Simulation summary

DFT-PBEsol gives β-SSn (No. 63) (-2% biaxial strain parallel to (010)) an E_strain of 8.086 meV per atom and an average in-plane stress (σ_xx + σ_yy)/2 (tensile > 0) of -2.724 GPa.
DFT (r2SCAN) predicts that RbMgCuTe2 (I-4m2) (+3% uniaxial strain along [110], other dimensions held) has an E_strain of 3.182 meV per atom and a longitudinal stress in uniaxial tension (+) or compression (−) of 1.145 GPa.
PET-OMAD-S+D3(BJ) (machine-learned potential) gives MgZn7O8 (Cm) (+1.6% biaxial strain in the (100) plane) an E_strain of 2.905 meV per atom and an average in-plane stress (σ_xx + σ_yy)/2 (tensile > 0) of 2.534 GPa.
r2SCAN+rVV10 gives HfSe2Te2Zr (No. 10) (uniaxial [100] strain of -1.5%) an E_strain of 0.669 meV per atom and a longitudinal stress in uniaxial tension (+) or compression (−) of -0.530 GPa.
DFT-PBEsol gives S5SeTeZn7 (No. 160) (under uniaxial strain of +1.5% in the [0001] direction, other dimensions fixed) an E_strain of 1.723 meV per atom and a longitudinal stress in uniaxial tension (+) or compression (−) of 1.970 GPa.
DFT (r2SCAN) gives GeS2Sc2Te2 (No. 44) (under uniaxial strain of +1.5% in the [010] direction, other dimensions fixed) an E_strain of 2.288 meV per atom and a longitudinal stress in uniaxial tension (+) or compression (−) of 1.886 GPa.
DFT (r2SCAN) gives NaBaTiBiO6 (F-43m) (+1% biaxial strain in the (001) plane) an E_strain of 2.407 meV per atom and an average in-plane stress (σ_xx + σ_yy)/2 (tensile > 0) of 3.155 GPa.
DFT (r2SCAN) gives barium strontium cobalt phosphide (BaSrCo4P8) (No. 123) (+3% biaxial strain parallel to (001)) (remark: doubtful) an E_strain of 19.24 meV per atom.